r2SCAN meta-GGA gives tetragonal SrCaIr2Si2 (P4mm) a V/N of 22.1 Å^3/atom.